- AsBrW, free-standing 2D crystal, +1% in-plane biaxial strain: DFT-LDA (remark: doubtful) mean density of states in a window of roughly ±0.2 eV centred on E_F 0.279 states/eV per atom
- niobium disulphide (NbS2), free-standing 2D crystal: r²SCAN mean density of states in a window of roughly ±0.2 eV centred on E_F 0.890 states/eV per atom, average in-plane Young's modulus of the sheet 91.90 N/m
- B19 PdTi (Pmma): GGA-PBE mean density of states in a window of roughly ±0.2 eV centred on E_F 1.224 states/eV per atom, average v_F 2.819 10⁵ m/s
- TaW2N3 (Cm), on the lattice of TaNb2N3: r²SCAN mean density of states in a window of roughly ±0.2 eV centred on E_F 0.440 states/eV per atom
- rhombohedral Al2B6Cr (R-3m): GGA-PBE (remark: doubtful) mean density of states in a window of roughly ±0.2 eV centred on E_F 0.081 states/eV per atom
- tetragonal CMg6NZn2 (P4/mmm), under biaxial strain of -0.8% in the (100) plane: r²SCAN mean density of states in a window of roughly ±0.2 eV centred on E_F 0.319 states/eV per atom
- NiAs-type MoN (P63/mmc), +1% biaxial strain in the (0001) plane: r²SCAN mean density of states in a window of roughly ±0.2 eV centred on E_F 0.441 states/eV per atom, average v_F 7.234 10⁵ m/s
- rock-salt zirconium mononitride (Fm-3m), +3% equibiaxial strain in (001), other strain components zero: revPBE+SOC mean density of states in a window of roughly ±0.2 eV centred on E_F 0.365 states/eV per atom, average v_F 9.352 10⁵ m/s